First-principles data

Crystal  Symmetry  Functional  Result
Ba3SrIn4  P4/mmm  DFT (r2SCAN)  mean Bader basin volume (Ba) 31.5 Å³; mean Bader basin volume (Sr) 22.1 Å³; mean Bader basin volume (In) 46.6 Å³
YMnFeO5  Pbam  r2SCAN+U  energy above hull 0.0 meV/atom; density 5.25 g/cm³
C22H24CuN6O10  P-1  r2SCAN+rVV10  elastic constant (C11) 32.0 GPa; elastic constant (C12) 18.6 GPa; elastic constant (C13) 15.8 GPa; elastic constant (C22) 33.9 GPa; elastic constant (C23) 12.0 GPa; elastic constant (C33) 22.2 GPa
La3Ru2Au  P4/mmm  DFT (r2SCAN)  absorption of a small sphere in water (400 to 700 nm) 13 μm²/μm³; absorption of a small sphere in water (700 to 1350 nm) 4.9 μm²/μm³
Y2Rh5Zn2Sn  P4/mbm  DFT (r2SCAN)  states at Fermi level with spin-orbit coupling 0.52 per eV per atom
Y6PdSe3S2  C2/m  DFT (r2SCAN)  interband ε2 (3 eV) 3.8; interband ε2 (5 eV) 5.8
Fe7Sb10O18Br8  P-1  r2SCAN+U+rVV10  elastic constant (C45) 5.4 GPa; elastic constant (C46) -8.0 GPa; elastic constant (C56) -7.4 GPa
La2Pd4GaP3  P-4m2  DFT (r2SCAN)  elastic constant (C11) 183 GPa; elastic constant (C12) 80.6 GPa; elastic constant (C13) 109 GPa; elastic constant (C33) 170 GPa; elastic constant (C44) 55.2 GPa; elastic constant (C66) 39.9 GPa